Calculated properties

According to ωB97M-V//r2SCAN+rVV10, hexafluoroacetylacetone (enol) adsorbed on Si(100)-(2×1), with one H on each dimer atom (coverage 0.85 per nm², reacted: C5H3O2F6 (with H from the surface, on Si)) (remark: not checked against measurements; other products may be lower) has an energy of reactive adsorption from the gas phase, negative for exothermic adsorption of -1.91 eV.
According to RPBE-D3//r2SCAN+rVV10, NH on partially silylated alpha-cristobalite SiO2(101) with 2.4 OSiMe3 and 2.4 OH per nm² (coverage 0.61 per nm², reacted: CH4N (with CH3 from the surface, on Si)) (remark: not checked against measurements; one of several forms of this termination; other products may be lower) has an energy of reactive adsorption from the gas phase, negative for exothermic adsorption of -4.33 eV.